Simulation summary

CaGe₂As₂ (C2/m)
functional: SCAN+rVV10
theoretical energy band gap: 0.00 eV

SnAgZn₂Pd₄ (P4/mmm), constrained to the Pd₄Zn₂InSn lattice
functional: GAM
theoretical energy band gap: 0.00 eV